[r2SCAN with semicore states] amorphous mixed oxide of indium, gallium and zinc in the atomic proportions 5:1:6, O atom (bonded to 2 In, 1 Ga and 1 Zn at 1.94 to 2.22 Å), defect-free, quenched sample 5 (remark: such values missed their lab check; a learned potential made the glass): quadrupole coupling C_Q of ¹⁷O = 2.72 MHz
[r2SCAN with semicore states] amorphous ternary oxide containing indium and zinc in a mole ratio of 5 to 1, O atom (bonded to 3 In and 1 Zn at 2.11 to 2.20 Å), defect-free, quenched sample 4 (remark: such values missed their lab check; a learned potential made the glass): quadrupole coupling C_Q of ¹⁷O = 2.20 MHz
[r2SCAN with semicore states] amorphous ternary oxide containing gallium and zinc in a mole ratio of 5 to 1, O atom (bonded to 3 Ga at 1.90 to 1.98 Å), defect-free, quenched sample 6 (remark: such values missed their lab check; a learned potential made the glass): quadrupole coupling C_Q of ¹⁷O = 3.38 MHz
[r2SCAN] amorphous mixed oxide of indium, gallium and zinc in the atomic proportions 2:1:2, O atom (bonded to 1 In, 1 Ga and 1 Zn; to 2 In, 1 Ga and 1 Zn without the defect; 3.19 Å from the defect) at an O vacancy (charge +2; the missing O was bonded to 2 In and 1 Zn; nearest metals In at 2.2 Å, In at 2.3 Å, Zn at 2.5 Å, Zn at 2.9 Å and Ga at 3.5 Å) (remark: such values missed their lab check; a learned potential made the glass): quadrupole coupling C_Q of ¹⁷O = 4.41 MHz, field-gradient asymmetry η = 0.74
[HSE06 on r2SCAN geometries] amorphous In-Ga-Zn oxide (In:Ga:Zn = 3:1:2), O atom (bonded to 2 Ga and 2 Zn; 3.19 Å from the defect) at an O vacancy holding two H (charge 0; as two H on metals; the missing O was bonded to 2 In, 1 Ga and 1 Zn; nearest metals In at 2.0 Å, In at 2.2 Å, Ga at 2.3 Å, Zn at 2.8 Å and Ga at 3.3 Å) (remark: such values missed their lab check; a learned potential made the glass; includes a lasting rearrangement of the glass): quadrupole coupling C_Q of ¹⁷O = -4.10 MHz
[HSE06 on r2SCAN geometries] amorphous Ga-Zn oxide (Ga:Zn = 2:1), O atom (bonded to 1 Ga and 2 Zn; 3.35 Å from the defect) at interstitial H (charge +1; as a hydroxyl; nearest metals Ga at 2.4 Å, Zn at 2.5 Å, Ga at 2.6 Å, Ga at 3.0 Å and Ga at 3.1 Å) (remark: such values missed their lab check; a learned potential made the glass; the sign means little, as η is near 1): quadrupole coupling C_Q of ¹⁷O = -5.03 MHz
[r2SCAN] low-density amorphous InGaZnO4 (5.53 g/cm³), O atom (bonded to 2 In and 2 Zn; 2.74 Å from the defect) at an O vacancy holding one H (charge -1; as H on metal; the missing O was bonded to 3 In and 1 Zn; nearest metals Zn at 2.1 Å, In at 2.3 Å, In at 2.5 Å, In at 2.5 Å and In at 2.8 Å) (remark: such values missed their lab check; a learned potential made the glass; it may ionize in a larger cell; metals trap two of the electrons, and in HSE06 such forms are almost never as stable as charge +1; the sign means little, as η is near 1): quadrupole coupling C_Q of ¹⁷O = 1.22 MHz, field-gradient asymmetry η = 0.94
[r2SCAN] amorphous ternary oxide containing indium and gallium in a mole ratio of 1 to 2, O atom (of a hydroxyl; neighbours Ga at 1.96 Å (which has 4 O), Ga at 2.23 Å (5 O), In at 2.38 Å (6 O); H at 0.970 Å; 0.97 Å from the defect) at an O vacancy holding two H (charge +2; as one H on metal and a hydroxyl; the missing O was bonded to 3 Ga; nearest metals Ga at 1.8 Å, Ga at 2.3 Å, Ga at 2.7 Å, Ga at 3.0 Å and Ga at 3.0 Å) (remark: such values missed their lab check; a learned potential made the glass; the sign means little, as η is near 1): quadrupole coupling C_Q of ¹⁷O = -6.31 MHz, field-gradient asymmetry η = 0.90
[r2SCAN] amorphous ternary oxide containing indium and zinc in a mole ratio of 1 to 1, O atom (bonded to 1 In and 3 Zn; 3.68 Å from the defect) at an O vacancy holding one H (charge +1; as H on metal; the missing O was bonded to 1 In and 2 Zn; nearest metals Zn at 1.8 Å, In at 2.1 Å, Zn at 2.4 Å, Zn at 3.4 Å and Zn at 3.5 Å) (remark: such values missed their lab check; a learned potential made the glass; the structure isn't a minimum in HSE06): quadrupole coupling C_Q of ¹⁷O = 3.22 MHz, field-gradient asymmetry η = 0.57
[r2SCAN with semicore states] amorphous ternary oxide containing indium and zinc in a mole ratio of 1 to 3, O atom (bonded to 1 In and 3 Zn at 1.97 to 2.17 Å), defect-free, quenched sample 7 (remark: such values missed their lab check; a learned potential made the glass): quadrupole coupling C_Q of ¹⁷O = -3.77 MHz
[r2SCAN] amorphous ternary oxide containing gallium and zinc in a mole ratio of 1 to 5, O atom (bonded to 1 Ga and 2 Zn; 2.79 Å from the defect) at an O vacancy (charge +2; the missing O was bonded to 1 Ga and 3 Zn; nearest metals Zn at 2.3 Å, Zn at 2.4 Å, Zn at 2.5 Å, Ga at 3.1 Å and Zn at 3.4 Å) (remark: such values missed their lab check; a learned potential made the glass; includes a lasting rearrangement of the glass): quadrupole coupling C_Q of ¹⁷O = 5.85 MHz, field-gradient asymmetry η = 0.38
[LAK on r2SCAN geometries] amorphous In-Ga-Zn oxide (In:Ga:Zn = 2:1:3), O atom (bonded to 4 Zn at 1.91 to 2.07 Å), defect-free, quenched sample 4 (remark: such values missed their lab check; a learned potential made the glass; the sign means little, as η is near 1): quadrupole coupling C_Q of ¹⁷O = 1.32 MHz
[r2SCAN] amorphous ternary oxide containing indium and gallium in a mole ratio of 2 to 1, O atom (neighbours Ga at 1.80 Å (which has 4 O), Ga at 1.85 Å (4 O), In at 2.24 Å (6 O); 1.92 Å from the defect) at an O vacancy (charge +2; the missing O was bonded to 3 Ga; nearest metals Ga at 2.2 Å, Ga at 2.5 Å, Ga at 2.6 Å, Ga at 2.8 Å and Ga at 3.1 Å) (remark: such values missed their lab check; a learned potential made the glass; the structure isn't a minimum in HSE06): quadrupole coupling C_Q of ¹⁷O = -6.20 MHz, field-gradient asymmetry η = 0.86
[HSE06 on r2SCAN geometries] amorphous Ga-Zn oxide (Ga:Zn = 1:1), O atom (bonded to 2 Ga and 1 Zn; 3.18 Å from the defect) at interstitial H (charge -1; as a hydroxyl; nearest metals Zn at 2.6 Å, Ga at 2.6 Å, Zn at 2.7 Å, Zn at 2.8 Å and Ga at 2.9 Å) (remark: such values missed their lab check; a learned potential made the glass; metals trap two of the electrons; the sign means little, as η is near 1): quadrupole coupling C_Q of ¹⁷O = 4.46 MHz
[LAK on r2SCAN geometries] amorphous mixed oxide of indium, gallium and zinc in the atomic proportions 1:1:4, O atom (bonded to 1 Ga and 2 Zn at 1.85 to 1.92 Å), defect-free, quenched sample 5 (remark: such values missed their lab check; a learned potential made the glass): quadrupole coupling C_Q of ¹⁷O = 5.58 MHz
[r2SCAN] amorphous ternary oxide containing indium and zinc in a mole ratio of 1 to 2, O atom (bonded to 1 In and 3 Zn; 2.65 Å from the defect) at an O vacancy (charge +2; the missing O was bonded to 1 In and 3 Zn; nearest metals Zn at 2.0 Å, Zn at 2.1 Å, Zn at 2.5 Å, In at 2.8 Å and In at 2.9 Å) (remark: such values missed their lab check; a learned potential made the glass; includes a lasting rearrangement of the glass): quadrupole coupling C_Q of ¹⁷O = 4.02 MHz, field-gradient asymmetry η = 0.44
[LAK on r2SCAN geometries] amorphous Ga-Zn oxide (Ga:Zn = 1:2), O atom (bonded to 4 Zn; 3.32 Å from the defect) at an O vacancy with one H 2.8 Å away (charge -1; as H on metal; the missing O was bonded to 3 Ga; the metals nearest to the vacant site are Ga at 1.5 Å, Ga at 1.6 Å, Ga at 2.5 Å, Zn at 3.3 Å and Zn at 3.7 Å) (remark: such values missed their lab check; a learned potential made the glass; metals trap two of the electrons, and in HSE06 such forms are almost never as stable as charge +1): quadrupole coupling C_Q of ¹⁷O = -1.47 MHz
[HSE06 on r2SCAN geometries] amorphous mixed oxide of indium, gallium and zinc in the atomic proportions 1:4:1, O atom (bonded to 3 Ga; 2.00 Å from the defect) at an O vacancy holding one H (charge -1; as H on metal; the missing O was bonded to 3 Ga; nearest metals Ga at 1.5 Å, Ga at 2.1 Å, Ga at 2.4 Å, Ga at 3.7 Å and Ga at 3.8 Å) (remark: such values missed their lab check; a learned potential made the glass; metals trap two of the electrons, and in HSE06 such forms are almost never as stable as charge +1): quadrupole coupling C_Q of ¹⁷O = 6.01 MHz
[r2SCAN] amorphous Ga2O3, O atom (bonded to 3 Ga; 3.54 Å from the defect) at interstitial H (charge +1; as a hydroxyl; nearest metals Ga at 2.4 Å, Ga at 2.4 Å, Ga at 2.8 Å, Ga at 3.0 Å and Ga at 3.3 Å) (remark: such values missed their lab check; a learned potential made the glass): quadrupole coupling C_Q of ¹⁷O = 5.47 MHz, field-gradient asymmetry η = 0.38
[LAK on r2SCAN geometries] amorphous mixed oxide of indium, gallium and zinc in the atomic proportions 2:3:1, O atom (bonded to 2 In and 2 Ga at 1.88 to 2.26 Å), defect-free, quenched sample 3 (remark: such values missed their lab check; a learned potential made the glass): quadrupole coupling C_Q of ¹⁷O = 2.96 MHz
[HSE06 on r2SCAN geometries] am-In2O3, O atom (bonded to 4 In; 2.50 Å from the defect) at interstitial H (charge -1; as a hydroxyl; nearest metals In at 2.5 Å, In at 2.6 Å, In at 2.6 Å, In at 2.7 Å and In at 3.0 Å) (remark: such values missed their lab check; a learned potential made the glass; it may ionize in a larger cell; metals trap two of the electrons, and in HSE06 such forms are almost never as stable as charge +1; includes a lasting rearrangement of the glass): quadrupole coupling C_Q of ¹⁷O = -2.03 MHz
[LAK on r2SCAN geometries] amorphous ternary oxide containing indium and zinc in a mole ratio of 2 to 1, O atom (bonded to 3 In and 1 Zn; 3.62 Å from the defect) at an O vacancy holding one H (charge +1; as H on metal; the missing O was bonded to 1 In and 2 Zn; nearest metals Zn at 1.9 Å, In at 1.9 Å, Zn at 2.4 Å, In at 3.4 Å and In at 3.5 Å) (remark: such values missed their lab check; a learned potential made the glass; the sign means little, as η is near 1): quadrupole coupling C_Q of ¹⁷O = -0.96 MHz
[HSE06 on r2SCAN geometries] amorphous In-Ga oxide (In:Ga = 1:5), O atom (bonded to 3 Ga; 3.00 Å from the defect) at an O vacancy (charge 0; the missing O was bonded to 1 In and 2 Ga; nearest metals In at 1.8 Å, Ga at 1.8 Å, Ga at 3.0 Å, Ga at 3.1 Å and Ga at 3.5 Å) (remark: such values missed their lab check; a learned potential made the glass): quadrupole coupling C_Q of ¹⁷O = 4.44 MHz
[LAK on r2SCAN geometries] amorphous mixed oxide of indium, gallium and zinc in the atomic proportions 3:2:1, O atom (bonded to 2 In and 1 Ga; 3.20 Å from the defect) at an O vacancy (charge +2; the missing O was bonded to 4 In; nearest metals In at 2.3 Å, In at 2.4 Å, In at 2.6 Å, In at 2.7 Å and Ga at 3.3 Å) (remark: such values missed their lab check; a learned potential made the glass; the structure isn't a minimum in HSE06): quadrupole coupling C_Q of ¹⁷O = 5.21 MHz